At the Boltzmann equation in r2SCAN+rVV10, with S's mass set to 79 level, ZnHgS2 (P-4m2) (temperature: 300, mass of: S, mass: 79.0) shows a r2SCAN Boltzmann-transport lattice thermal conductivity κ_lat at room temperature, averaged over x, y and z, with the mass of one element artificially changed of 1.79 W/m-K, a maximum directional κ_L at room temperature from the r2SCAN phonon Boltzmann transport equation with one element's mass modified of 2.16 W/m-K, a smallest principal component of the lattice thermal conductivity tensor at room temperature from the Boltzmann transport equation with r²SCAN and a modified mass for one element of 1.04 W/m-K, a lattice thermal conductivity anisotropy κ_max/κ_min at room temperature with one element's mass changed (BTE, r2SCAN) of 2.07, an isotopically pure average lattice thermal conductivity at room temperature (r2SCAN, BTE, one element's mass changed) of 1.80 W/m-K and a mean relative phonon linewidth at room temperature (BTE, r2SCAN, one element's mass changed) of 4.80 %.
According to Boltzmann equation in r2SCAN, with Be's mass set to 112.4, BeCd4Te5 (I-4) (temperature: 300, grain: 20, mass of: Be, mass: 112.4) has a r2SCAN Boltzmann-transport lattice thermal conductivity κ_lat at room temperature, averaged over x, y and z, with the mass of one element artificially changed of 4.28 W/m-K, a maximum directional κ_L at room temperature from the r2SCAN phonon Boltzmann transport equation with one element's mass modified of 4.39 W/m-K, a smallest principal component of the lattice thermal conductivity tensor at room temperature from the Boltzmann transport equation with r²SCAN and a modified mass for one element of 4.05 W/m-K, a lattice thermal conductivity anisotropy κ_max/κ_min at room temperature with one element's mass changed (BTE, r2SCAN) of 1.08, an isotopically pure average lattice thermal conductivity at room temperature (r2SCAN, BTE, one element's mass changed) of 4.32 W/m-K and a mean relative phonon linewidth at room temperature (BTE, r2SCAN, one element's mass changed) of 1.80 %.
According to Boltzmann equation in r2SCAN, with Na's mass set to 6.9, PbNa2O3 (C2/c) (temperature: 300, mass of: Na, mass: 6.9) has a r2SCAN Boltzmann-transport lattice thermal conductivity κ_lat at room temperature, averaged over x, y and z, with the mass of one element artificially changed of 3.99 W/m-K, a maximum directional κ_L at room temperature from the r2SCAN phonon Boltzmann transport equation with one element's mass modified of 4.72 W/m-K, a smallest principal component of the lattice thermal conductivity tensor at room temperature from the Boltzmann transport equation with r²SCAN and a modified mass for one element of 3.06 W/m-K, a lattice thermal conductivity anisotropy κ_max/κ_min at room temperature with one element's mass changed (BTE, r2SCAN) of 1.54, an isotopically pure average lattice thermal conductivity at room temperature (r2SCAN, BTE, one element's mass changed) of 3.99 W/m-K and a mean relative phonon linewidth at room temperature (BTE, r2SCAN, one element's mass changed) of 4.32 %.
At the Boltzmann equation in r2SCAN, with W's mass set to 96 level, BaW2O12P2 (P2_1/c) (temperature: 300, mass of: W, mass: 96.0) shows a r2SCAN Boltzmann-transport lattice thermal conductivity κ_lat at room temperature, averaged over x, y and z, with the mass of one element artificially changed of 2.66 W/m-K, a maximum directional κ_L at room temperature from the r2SCAN phonon Boltzmann transport equation with one element's mass modified of 3.93 W/m-K, a smallest principal component of the lattice thermal conductivity tensor at room temperature from the Boltzmann transport equation with r²SCAN and a modified mass for one element of 1.96 W/m-K, a lattice thermal conductivity anisotropy κ_max/κ_min at room temperature with one element's mass changed (BTE, r2SCAN) of 2.01, an isotopically pure average lattice thermal conductivity at room temperature (r2SCAN, BTE, one element's mass changed) of 2.67 W/m-K and a mean relative phonon linewidth at room temperature (BTE, r2SCAN, one element's mass changed) of 1.68 %.
At the Boltzmann equation in r2SCAN, with Se's mass set to 32.1 level, ZnMg3Se4 (Pmn2_1) (temperature: 300, mass of: Se, mass: 32.1) shows a r2SCAN Boltzmann-transport lattice thermal conductivity κ_lat at room temperature, averaged over x, y and z, with the mass of one element artificially changed of 10.47 W/m-K, a maximum directional κ_L at room temperature from the r2SCAN phonon Boltzmann transport equation with one element's mass modified of 11.11 W/m-K, a smallest principal component of the lattice thermal conductivity tensor at room temperature from the Boltzmann transport equation with r²SCAN and a modified mass for one element of 9.59 W/m-K, a lattice thermal conductivity anisotropy κ_max/κ_min at room temperature with one element's mass changed (BTE, r2SCAN) of 1.16, an isotopically pure average lattice thermal conductivity at room temperature (r2SCAN, BTE, one element's mass changed) of 10.94 W/m-K and a mean relative phonon linewidth at room temperature (BTE, r2SCAN, one element's mass changed) of 0.99 %.
According to Boltzmann equation in r2SCAN, with Mg's mass set to 50.9, VMg2O3 (P-3m1) (temperature: 300, mass of: Mg, mass: 50.9) (remark: without scattering by spins) has a r2SCAN Boltzmann-transport lattice thermal conductivity κ_lat at room temperature, averaged over x, y and z, with the mass of one element artificially changed of 22.20 W/m-K, a maximum directional κ_L at room temperature from the r2SCAN phonon Boltzmann transport equation with one element's mass modified of 25.04 W/m-K, a smallest principal component of the lattice thermal conductivity tensor at room temperature from the Boltzmann transport equation with r²SCAN and a modified mass for one element of 20.78 W/m-K, a lattice thermal conductivity anisotropy κ_max/κ_min at room temperature with one element's mass changed (BTE, r2SCAN) of 1.20, an isotopically pure average lattice thermal conductivity at room temperature (r2SCAN, BTE, one element's mass changed) of 23.11 W/m-K and a κ_ph,a (300 K, r2SCAN BTE, modified mass for one atomic species) of 20.78 W/m-K.
At the Boltzmann equation in r2SCAN, with Sr's mass set to 1 level, W4SrO12 (Im-3m) (temperature: 300, grain: 20, mass of: Sr, mass: 1.0) (remark: without scattering by electrons; metallic, and in good metals electrons carry most of the heat; the lattice part leaves out scattering by electrons, so may be too high) shows a r2SCAN Boltzmann-transport lattice thermal conductivity κ_lat at room temperature, averaged over x, y and z, with the mass of one element artificially changed of 28.91 W/m-K, a maximum directional κ_L at room temperature from the r2SCAN phonon Boltzmann transport equation with one element's mass modified of 28.91 W/m-K, a smallest principal component of the lattice thermal conductivity tensor at room temperature from the Boltzmann transport equation with r²SCAN and a modified mass for one element of 28.91 W/m-K, a lattice thermal conductivity anisotropy κ_max/κ_min at room temperature with one element's mass changed (BTE, r2SCAN) of 1.00, an isotopically pure average lattice thermal conductivity at room temperature (r2SCAN, BTE, one element's mass changed) of 29.07 W/m-K and a κ_ph,a (300 K, r2SCAN BTE, modified mass for one atomic species) of 28.91 W/m-K.
At the Boltzmann equation in r2SCAN, with Se's mass set to 32.1 level, Ag3Ga3SiSe8 (P-4) (temperature: 300, mass of: Se, mass: 32.1) shows a r2SCAN Boltzmann-transport lattice thermal conductivity κ_lat at room temperature, averaged over x, y and z, with the mass of one element artificially changed of 0.83 W/m-K, a maximum directional κ_L at room temperature from the r2SCAN phonon Boltzmann transport equation with one element's mass modified of 0.88 W/m-K, a smallest principal component of the lattice thermal conductivity tensor at room temperature from the Boltzmann transport equation with r²SCAN and a modified mass for one element of 0.72 W/m-K, a lattice thermal conductivity anisotropy κ_max/κ_min at room temperature with one element's mass changed (BTE, r2SCAN) of 1.22, an isotopically pure average lattice thermal conductivity at room temperature (r2SCAN, BTE, one element's mass changed) of 0.83 W/m-K and a mean relative phonon linewidth at room temperature (BTE, r2SCAN, one element's mass changed) of 2.89 %.
According to Boltzmann equation in r2SCAN+rVV10, with Cd's mass set to 24.3, Zn2CdMgTe4 (I-42m) (temperature: 300, mass of: Cd, mass: 24.3) has a r2SCAN Boltzmann-transport lattice thermal conductivity κ_lat at room temperature, averaged over x, y and z, with the mass of one element artificially changed of 9.60 W/m-K, a maximum directional κ_L at room temperature from the r2SCAN phonon Boltzmann transport equation with one element's mass modified of 10.01 W/m-K, a smallest principal component of the lattice thermal conductivity tensor at room temperature from the Boltzmann transport equation with r²SCAN and a modified mass for one element of 8.77 W/m-K, a lattice thermal conductivity anisotropy κ_max/κ_min at room temperature with one element's mass changed (BTE, r2SCAN) of 1.14, an isotopically pure average lattice thermal conductivity at room temperature (r2SCAN, BTE, one element's mass changed) of 9.87 W/m-K and a mean relative phonon linewidth at room temperature (BTE, r2SCAN, one element's mass changed) of 1.07 %.
According to Boltzmann equation in r2SCAN, with S's mass set to 79, CuZn2GaS4 (I-42m) (temperature: 300, grain: 20, mass of: S, mass: 79.0) has a r2SCAN Boltzmann-transport lattice thermal conductivity κ_lat at room temperature, averaged over x, y and z, with the mass of one element artificially changed of 11.48 W/m-K, a maximum directional κ_L at room temperature from the r2SCAN phonon Boltzmann transport equation with one element's mass modified of 12.04 W/m-K, a smallest principal component of the lattice thermal conductivity tensor at room temperature from the Boltzmann transport equation with r²SCAN and a modified mass for one element of 11.20 W/m-K, a lattice thermal conductivity anisotropy κ_max/κ_min at room temperature with one element's mass changed (BTE, r2SCAN) of 1.07, an isotopically pure average lattice thermal conductivity at room temperature (r2SCAN, BTE, one element's mass changed) of 11.61 W/m-K and a mean relative phonon linewidth at room temperature (BTE, r2SCAN, one element's mass changed) of 1.26 %.
At the Boltzmann equation in r2SCAN+rVV10, with Si's mass set to 118.7 level, Ag2ZnSiTe4 (I-4) (temperature: 300, mass of: Si, mass: 118.7) shows a r2SCAN Boltzmann-transport lattice thermal conductivity κ_lat at room temperature, averaged over x, y and z, with the mass of one element artificially changed of 1.16 W/m-K, a maximum directional κ_L at room temperature from the r2SCAN phonon Boltzmann transport equation with one element's mass modified of 1.18 W/m-K, a smallest principal component of the lattice thermal conductivity tensor at room temperature from the Boltzmann transport equation with r²SCAN and a modified mass for one element of 1.11 W/m-K, a lattice thermal conductivity anisotropy κ_max/κ_min at room temperature with one element's mass changed (BTE, r2SCAN) of 1.06, an isotopically pure average lattice thermal conductivity at room temperature (r2SCAN, BTE, one element's mass changed) of 1.16 W/m-K and a mean relative phonon linewidth at room temperature (BTE, r2SCAN, one element's mass changed) of 3.90 %.
According to Boltzmann equation in r2SCAN, with Mg's mass set to 112.4, Ga2MgTe4 (I-4) (temperature: 300, grain: 20, mass of: Mg, mass: 112.4) has a r2SCAN Boltzmann-transport lattice thermal conductivity κ_lat at room temperature, averaged over x, y and z, with the mass of one element artificially changed of 3.57 W/m-K, a maximum directional κ_L at room temperature from the r2SCAN phonon Boltzmann transport equation with one element's mass modified of 4.16 W/m-K, a smallest principal component of the lattice thermal conductivity tensor at room temperature from the Boltzmann transport equation with r²SCAN and a modified mass for one element of 3.28 W/m-K, a lattice thermal conductivity anisotropy κ_max/κ_min at room temperature with one element's mass changed (BTE, r2SCAN) of 1.27, an isotopically pure average lattice thermal conductivity at room temperature (r2SCAN, BTE, one element's mass changed) of 3.64 W/m-K and a mean relative phonon linewidth at room temperature (BTE, r2SCAN, one element's mass changed) of 0.94 %.